formula	case	theory	remark	result
Si-site vacancy close to the interface of a HfO$_{2}$/SiO$_{2}$ bilayer on Si(001)	SiO$_{2}$/Si(001) interface 1 at the upper face of the Si, 1.7 Å deep in Si, site with Si coordination number 4	HSE06	one site in one model; one charge is only metastable; a nearby site is lower; a lower state of another sort isn't counted; the defect moves or rebonds away from this site; includes a wider rearrangement of the stack; this method missed its lab check	ε$_{vert}$(+2→+1) − E$_{V}$(Si) 0.17 eV; Franck-Condon shift in the final state of the +2 → +1 charge transition 0.21 eV; mass-weighted displacement ΔQ between charge states +2 and +1 2.4 amu^½ Å
interstitial hydrogen near the SiO$_{2}$/Si(111) heterointerface	0.1 Å from interface 1 in a-SiO$_{2}$, bonded to 2 Si for q = +1 and to 1 Si for q = -1	HSE06	one site in one model; a metastable level; this method missed its lab check; includes rebonding	ε$_{vert}$(0→+1) − E$_{V}$(Si) -0.13 eV; Franck-Condon shift in the final state of the 0 → +1 charge transition 0.84 eV; mass-weighted displacement ΔQ between charge states +1 and 0 4.8 amu^½ Å